First-principles data

Compound; Symmetry; Functional; Remark; CBM effective mass [m_e]
ordered AlP0.125As0.625Sb0.25; R3m; DFT-LDA; -; 0.37
ordered Cd0.25Zn0.75S0.5Se0.5; Pm; HISS; -; 0.18
ZnAl2SnN4; Pm; MS1; -; 0.17
Rb2PbZn2S4; C2/m; mTASK; -; 0.49
SrCaSi; F-43m; GGA-PBEsol; -; 0.46
Ga2AlP2N; Cm; r²SCAN; -; 0.16
PbHgS2; Pmc21; HSE; -; 0.50
Ti2Sn3S10; P-3m1; rVV10; -; 0.97
SrZrP2O8; P-3m1; DFT-LDA; -; 0.71
SrHOBr; P6_3mc; HSEsol+SOC; -; 0.34
Fr2Cs3HBr4; Cm; GGA-PBEsol; -; 0.60
BeMg2Zn2Te5; R3m; HSE; -; 0.16
BaBi2O6; P-31m; MN12-L; -; 0.40
Cs2MoF5; P4/mmm; DFT-LDA; "not the ground state; doubtful"; 1.51
SbAlSe3; R3m; r²SCAN+D3(BJ); -; 0.30
Pb2ZnSSe2; Imm2; HISS+SOC; -; 0.34